With PBEsol, we obtain for the point defect C(W) (q = 0) in WSiC2 (R3m) (28-atom supercell) an electronic density of states near the Fermi level (within about 0.4 eV) of 0.381 states/eV per atom.

With GFN1-xTB (tight binding), we obtain for the point defect Nb(W) (site 3 of 3) in W3TaS8 (Pmm2) (1 out of 6) an electronic density of states near the Fermi level (within about 0.4 eV) of 0.593 states/eV per atom.

Calculations on the point defect V(Hg) (q = 0) in Hg2K (Imma) (24-atom supercell) with PBEsol yield an electronic density of states near the Fermi level (within about 0.4 eV) of 0.448 states/eV per atom.

Calculations on the point defect Se(Te) (q = 0) in PtSeTe (P3m1) (27-atom supercell) with LDA yield an electronic density of states near the Fermi level (within about 0.4 eV) of 0.334 states/eV per atom.